DFT results

At the DFT-r2SCAN level, Ba2Sb2O7 (Imma) shows a calculated minimum direct energy gap of 2.222 eV.
At the DFT-PBEsol level, NaO2Cl (C2/c) (-0.5% strain applied along the [001] axis) shows a calculated minimum direct energy gap of 2.379 eV.
According to DFT-HSE06, SrLiAs (P63/mmc) has a calculated minimum direct energy gap of 1.936 eV, a hole effective mass (harmonic mean over directions) of 0.263 mₑ, a modulus of rigidity (Hill average) of 35.95 GPa, a Hill-averaged Young's modulus of 84.21 GPa, an elastic stiffness constant C11 of 99.80 GPa and an elastic stiffness constant C12 of 18.10 GPa.
At the PBEsol+D3(BJ) level, AuAsO4 (C2/c) shows a calculated minimum direct energy gap of 1.921 eV.
At the TASK level, NaCl-type barium oxide ((001) biaxial strain, ε = -1%) shows a calculated minimum direct energy gap of 3.233 eV. Measurements on unstrained BaO (NaCl type, Fm-3m) find a smallest direct gap of 3.98 eV (single crystal, 2 K, direct gap at X point).
According to DD-RSH-CAM, In2SSeTe (Cm) has a calculated minimum direct energy gap of 1.562 eV.
According to DFT-r2SCAN, Al3BP3As (Pmm2) (+1% biaxial strain in the (001) plane) has a calculated minimum direct energy gap of 1.081 eV.
According to DFT-r2SCAN, SrBiAgSe3 (Cmcm) has a calculated minimum direct energy gap of 1.571 eV.